Simulation summary

| Compound | Space group | Case | Method | Remark | Result | lab value |
|---|---|---|---|---|---|---|
| SrMgSn2Se4 | Cmmm | - | WC | - | reflectance (589 nm) 50.45 %; RI at 589 nm 3.484; optical constant k at λ = 589 nm 2.832; RI at 193 nm 1.462; optical constant k at λ = 193 nm 1.987 | - |
| Cd8S3O2SeTe2 | Pmm2 | - | r2SCAN | - | reflectance (589 nm) 19.43 %; RI at 589 nm 2.545; optical constant k at λ = 589 nm 0.260; RI at 193 nm 1.953; optical constant k at λ = 193 nm 1.809 | - |
| FePdAs | P4/nmm | on the lattice of FePdP | r²SCAN-L | - | reflectance (589 nm) 48.58 %; RI at 589 nm 3.172; optical constant k at λ = 589 nm 2.696; RI at 193 nm 1.944; optical constant k at λ = 193 nm 1.787 | - |
| ZnN | F-43m | on the lattice of CoN | PBEsol | - | reflectance (589 nm) 92.89 %; RI at 589 nm 0.258; optical constant k at λ = 589 nm 3.595; RI at 193 nm 1.972; optical constant k at λ = 193 nm 0.380 | - |
| VSn2TaTe7Se | Pm | - | rev-vdW-DF2 | - | reflectance (589 nm) 46.89 %; RI at 589 nm 2.769; optical constant k at λ = 589 nm 2.579; RI at 193 nm 1.115; optical constant k at λ = 193 nm 1.973 | - |
| V5Cr3 | P4/mmm | +2% uniaxial strain along [110], other dimensions held | r2SCAN | - | reflectance (589 nm) 57.44 %; RI at 589 nm 3.977; optical constant k at λ = 589 nm 3.551; RI at 193 nm 0.582; optical constant k at λ = 193 nm 2.272 | - |
| Mg4RhPd2Ag | R-3m | - | PBEsol | - | reflectance (589 nm) 64.94 %; RI at 589 nm 1.641; optical constant k at λ = 589 nm 3.427; optical constant k at λ = 193 nm 1.243 | - |
| Au2ZnSnS4 | I-42m | on the lattice of Ag2ZnSnS4 | r2SCAN | - | reflectance (589 nm) 26.04 %; RI at 589 nm 2.810; optical constant k at λ = 589 nm 0.825; RI at 193 nm 2.207; optical constant k at λ = 193 nm 1.515 | - |
| V4Mo3Fe | P4/mmm | - | PBEsol | doubtful | reflectance (589 nm) 57.41 %; RI at 589 nm 3.247; optical constant k at λ = 589 nm 3.530; RI at 193 nm 0.752; optical constant k at λ = 193 nm 2.435 | - |
| HfZr2PtAu2Al3 | Amm2 | -4.5% biaxial strain in the (001) plane | PBEsol | - | reflectance (589 nm) 52.07 %; RI at 589 nm 3.346; optical constant k at λ = 589 nm 3.006; RI at 193 nm 1.726; optical constant k at λ = 193 nm 2.179 | - |
| Nb | Im-3m | -0.8% biaxial strain in the (110) plane | PBEsol | - | reflectance (589 nm) 56.23 %; optical constant k at λ = 589 nm 3.362; RI at 193 nm 0.738; optical constant k at λ = 193 nm 2.764 | unstrained Nb (Im-3m): refractive index = 3.03 (at 632.8 nm) |
| Pd8Al | C2/m | on the lattice of Au8Al | PBEsol | - | reflectance (589 nm) 63.27 %; RI at 589 nm 2.014; optical constant k at λ = 589 nm 3.584; RI at 193 nm 0.997; optical constant k at λ = 193 nm 1.316 | - |
| Mo2FeB2 | P4/mbm | +2.4% biaxial strain in the (110) plane, other dimensions held | mBEEF | - | reflectance (589 nm) 56.62 %; RI at 589 nm 3.434; optical constant k at λ = 589 nm 3.465; RI at 193 nm 1.690; optical constant k at λ = 193 nm 2.548 | - |
| MnPt6In | P4/mmm | +1.8% shear strain between [110] and [001] | r2SCAN | - | reflectance (589 nm) 59.56 %; RI at 589 nm 3.409; optical constant k at λ = 589 nm 3.779; RI at 193 nm 1.641; optical constant k at λ = 193 nm 1.711 | - |
| In2GaTe2S | P4mm | at 2 GPa | TM | - | reflectance (589 nm) 37.62 %; RI at 589 nm 3.000; optical constant k at λ = 589 nm 1.799; RI at 193 nm 1.009; optical constant k at λ = 193 nm 2.141 | - |
| ordered In0.25Ga0.5Al0.25Sb | Ama2 | - | PBEsol | - | reflectance (589 nm) 44.48 %; RI at 589 nm 4.032; optical constant k at λ = 589 nm 1.931; RI at 193 nm 0.733; optical constant k at λ = 193 nm 2.099 | - |
| Ta2WO8 | Cm | - | rMGGAC | - | reflectance (589 nm) 14.43 %; RI at 589 nm 2.224; optical constant k at λ = 589 nm 0.021; RI at 193 nm 1.972; optical constant k at λ = 193 nm 1.282 | - |
| VCuCd2 | P4/mmm | - | PBEsol | - | reflectance (589 nm) 60.78 %; RI at 589 nm 3.650; optical constant k at λ = 589 nm 3.950; RI at 193 nm 0.907; optical constant k at λ = 193 nm 1.991 | - |
| Hf3Ta2WN6 | P3m1 | - | PBEsol | doubtful: two programs disagree under PBEsol | reflectance (589 nm) 41.78 %; optical constant k at λ = 589 nm 2.151; optical constant k at λ = 193 nm 1.730 | - |
| TiPdSi | P4/nmm | - | r2SCAN | - | reflectance (589 nm) 55.01 %; RI at 589 nm 2.562; optical constant k at λ = 589 nm 3.177; RI at 193 nm 1.632; optical constant k at λ = 193 nm 2.079 | - |
| GdGaO3 | Pm-3m | - | PBEsol | - | reflectance (589 nm) 21.62 %; RI at 589 nm 2.701; optical constant k at λ = 589 nm 0.297; RI at 193 nm 2.563; optical constant k at λ = 193 nm 1.294 | - |
| Mg4HfAg5 | P4/mmm | - | PBEsol | - | reflectance (589 nm) 69.88 %; RI at 589 nm 1.990; optical constant k at λ = 589 nm 4.182; RI at 193 nm 0.858; optical constant k at λ = 193 nm 1.427 | - |
| CaAuAs | P-6m2 | -1.2% uniaxial strain along [1-100] | PBEsol | - | reflectance (589 nm) 45.94 %; RI at 589 nm 3.635; optical constant k at λ = 589 nm 2.327; RI at 193 nm 1.657; optical constant k at λ = 193 nm 1.756 | - |
| CuNbS3 | R-3 | - | PBEsol | - | reflectance (589 nm) 47.95 %; optical constant k at λ = 589 nm 2.652; RI at 193 nm 1.867; optical constant k at λ = 193 nm 1.696 | - |